* monoclinic InAl3BP5 [Cm]: GFN1-xTB (tight binding) (remark: doubtful: the cell and its end members may not have kept one structure) In4BP5–Al4BP5 mixing energy (Cm endmembers as reference) -109.8 meV atom⁻¹